First-principles data

## ordered InSe0.625S0.375 (P3m1)
PBE+D3(BJ) results
unit-cell edge length a: 3.978 Å
lattice parameter c: 32.80 Å
mass density: 5.207 g/cm^3
average nearest-neighbor distance ⟨dNN⟩: 2.614 Å

## SrHfAg2Sb4 (P4mm), under 2 GPa
PBE results
unit-cell edge length a: 4.296 Å
lattice parameter c: 10.62 Å
mass density: 8.213 g/cm^3
average nearest-neighbor distance ⟨dNN⟩: 2.975 Å
mean bond length between the Ag site and its 4 nearest neighbours: 2.858 Å